First-principles data

GGA-PBE gives the (11-20) face of RuRh intermetallic (space group R-3m, no. 166) (8.1 Å thick layer) a surface energy per unit area of 2.66 J/m^2.
PET-MAD-S 1.6 (machine-learned potential) predicts that Ge4Te3S (space group Pm-3m) has a formation enthalpy of 0.00 eV/atom.
HSE06@PBE gives an orthorhombic Cd2SnO4(0 1 0) slab (14.9 Å thick layer) a calculated minimum vertical band gap of 1.896 eV.
r²SCAN predicts that oxygen on the nitrogen site (ON) (next to 2 Ti and 4 Zr) in Zr4TiCN4 (space group Immm, no. 71) (12.5% O substitution) has a lattice parameter a of 3.237 Å, a cell length b of 4.535 Å, a unit-cell edge length c of 16.14 Å, a ⟨d⟩ from the doped site to its 6 NNs of 2.366 Å and a volumetric strain based on volume per atom of 0.404 %.